Computed values

Formula	Space group	Case	Theory	Remark	Incompressibility [GPa]	measured
titanium dioxide	P4$_{2}$/mnm, No. 136	on the lattice of SnO2	DFT (PBE)	doubtful	75	unstrained TiO2 (tetragonal): bulk modulus 206 GPa (293 K, polycrystal average from single-crystal data)